Computed values

SnIn2ZnP4 (space group I-4, no. 82) by r²SCAN+rVV10 -> calculated least direct gap 1.10 eV
W13Ta3 (space group Amm2, no. 38) by DFT-r2SCAN -> bulk modulus 299 GPa